Computed values

With DFT (PBEsol), we obtain for Pd8CdAu7Bi2 (space group Cm) a formation energy of -0.15 eV per atom.
With HSE06+D3(BJ), we obtain for a nanosheet of TaSn4S5Se5 (space group Cm) (1 layer thick) (remark: doubtful: it includes the strain energy of another functional's geometry) a formation energy of -0.47 eV per atom.
Calculations on HfTi2Te2Se4 (space group C2/c) with HSE06+D3(BJ) (remark: doubtful: it includes the strain energy of another functional's geometry) yield a formation energy of -1.16 eV per atom.
With r²SCAN+SOC, we obtain for LaPdSn (space group Pnma) (remark: doubtful: it includes the strain energy of another functional's geometry) a formation energy of -0.98 eV per atom.